First-principles data

Within revPBE+D3, pyrophanite (MnTiO3) (space group R-3) (remark: D3 may have made this false; the highest of several in any direction) is found to have an ω_LO(Γ) of 672 1/cm.
HfCs2F6 (space group #164) was studied in HSEsol (remark: the highest of several in any direction), where its ω_LO(Γ) equals 541 1/cm.
Within RPBE, 1T-ZrSe2 (space group #164) (remark: it relaxed far from the starting structure; the highest of several in any direction) is found to have an ω_LO(Γ) of 245 1/cm.
Within rev-vdW-DF2, rock salt YbTe (remark: the same as its TO mode, since it is a metal in this method) is found to have an ω_LO(Γ) of 120 1/cm. In experiments on it, the zone-centre LO phonon is 145 cm⁻¹ (IR).
Within LDA, bismuthinite (Bi2S3) (space group #62) (remark: the highest of several in any direction) is found to have an ω_LO(Γ) of 291 1/cm.
Within revPBE+D3, LiV3O8 (space group P21/m) (remark: the highest of several in any direction) is found to have an ω_LO(Γ) of 1038 1/cm.
Within r2SCAN+U, perovskite KCuF3 (space group I4/mcm) (remark: the highest of several in any direction; with HSE06's ε∞) is found to have an ω_LO(Γ) of 558 1/cm.
K3SbS4 (space group Cmc21) was studied in PBE+D3 (remark: the highest of several in any direction), where its ω_LO(Γ) equals 374 1/cm.
Within r2SCAN+D3, GdFeO3 (space group Pnma) (remark: the highest of several in any direction; with HSE06's ε∞) is found to have an ω_LO(Γ) of 673 1/cm.
Within RPBE, powellite (MoCaO4) (remark: the highest of several in any direction) is found to have an ω_LO(Γ) of 871 1/cm.
ilmenite TiMgO3 was studied in B3LYP (remark: the highest of several in any direction), where its ω_LO(Γ) equals 817 1/cm.
Li2GeO3 (space group Cmc21) was studied in r²SCAN (remark: the highest of several in any direction), where its ω_LO(Γ) equals 903 1/cm.
Within LDA, rock-salt EuS (space group Fm-3m) (remark: the same as its TO mode, since it is a metal in this method) is found to have an ω_LO(Γ) of 236 1/cm. As measured, it has a zone-centre LO phonon of 266.5 cm⁻¹ (cubic, IR measurement).
CoRbF3 (space group #221) was studied in AM05 (remark: the highest polar mode's; the same as its TO mode, since it is a metal in this method), where its ω_LO(Γ) equals 356 1/cm.
Within RPBE, Al14Ca12O33 (space group #82) (remark: the highest of several in any direction) is found to have an ω_LO(Γ) of 873 1/cm.
Within r²SCAN, TiCoO3 (space group #148) (remark: the highest of several in any direction; with HSE06's ε∞) is found to have an ω_LO(Γ) of 777 1/cm.
Within RPBE, corundum-type Mg4Ta2O9 (space group P-3c1) (remark: the highest of several in any direction) is found to have an ω_LO(Γ) of 763 1/cm.
tetragonal VNdO4 was studied in r2SCANh (remark: the highest of several in any direction), where its ω_LO(Γ) equals 974 1/cm.
Within r²SCAN, Fe12SrO19 (space group #194) (remark: the highest of several in any direction; with HSE06's ε∞) is found to have an ω_LO(Γ) of 733 1/cm.
Within PBE+D3, Mg3Al2Si3O12 (space group Ia-3d) (remark: the highest of several) is found to have an ω_LO(Γ) of 1026 1/cm.
Within BLYP, K2SO4 (space group #62) (remark: the highest of several in any direction) is found to have an ω_LO(Γ) of 1108 1/cm.
1T-PtS2 was studied in GGA-PBE (remark: it relaxed far from the starting structure; the highest of several in any direction), where its ω_LO(Γ) equals 318 1/cm.
rock salt CdO was studied in GGA-PBE (remark: the same as its TO mode, since it is a metal in this method), where its ω_LO(Γ) equals 228 1/cm. When CdO (Fm-3m) is measured, the zone-centre LO phonon is 527 cm⁻¹ (cubic).
Within GGA-PBE, HgCl (space group #139) (remark: the highest of several in any direction) is found to have an ω_LO(Γ) of 284 1/cm.
orthorhombic MnTbO3 was studied in r2SCAN+rVV10 (remark: the highest of several in any direction; with HSE06's ε∞), where its ω_LO(Γ) equals 740 1/cm.
B1 NbC was studied in RPBE (remark: the same as its TO mode, since it is a metal in this method), where its ω_LO(Γ) equals 505 1/cm.
YK3F6 (space group #14) was studied in r2SCAN0 (remark: the highest of several in any direction), where its ω_LO(Γ) equals 480 1/cm.
rutile MgF2 (space group #136) was studied in LDA (remark: the highest of several in any direction), where its ω_LO(Γ) equals 633 1/cm.
Within PBE+D3, ErPO4 (space group #141) (remark: the highest of several in any direction) is found to have an ω_LO(Γ) of 1157 1/cm.
BiAgCs2Br6 double perovskite was studied in PBE0 (remark: the highest of several), where its ω_LO(Γ) equals 171 1/cm.
Within GGA-PBE, ZrSnS3 (space group Pnma) (remark: the highest of several in any direction) is found to have an ω_LO(Γ) of 321 1/cm.
1T-ZrS2 was studied in r2SCANh (remark: the highest of several in any direction), where its ω_LO(Γ) equals 355 1/cm.